DFT results

diffusion of B along the Rh(111)–α-quartz SiO2(0001) coincidence boundary, SiO2 being O-terminated, coincidence-site match of 13:4 surface cells, θ = 13.9°, SiO2 strain -1.5%, -1.5% / PBEsol (remark: the same calculation in r2SCAN missed its lab check; an idealized interface; metastable, as the host can rebuild around the defect; a path might leave an antisite behind; some host atoms leave their sites in the lowest form) / migration barrier of the interstitial B (along [-101]) 1.10 eV / migration barrier of the interstitial B (along [1-21]) 1.10 eV